Task: estimate the rigid-ion Morse (force field) result for ordered Mg0.25Zn0.75O in Amm2, no. 38 (-3.6% uniaxial strain along [010], other dimensions held).
Answer: energy relative to the unstrained cell 10.63 meV/atom and uniaxial stress, positive in tension -8.230 GPa

Task: estimate the AM05 result for TiPt2PdSi4 in Pm (-4.5% biaxial strain in the (001) plane, other dimensions held).
Answer: density of states within about 0.2 eV of the Fermi level 0.547 states/eV per atom

Task: estimate the TPSS result for Ba2 Bi1 O6 Ta1 in P4/mmm, no. 123 (on the lattice of Sr2BiTaO6) (remark: doubtful).
Answer: density of states within about 0.2 eV of the Fermi level 0.107 states/eV per atom

Q: What does PET-OMat-S (machine-learned potential) give for Ba2SbTaO6 in P4/mmm?
A: The lowest optical phonon at the zone centre (negative if imaginary) is -109.7 cm⁻¹.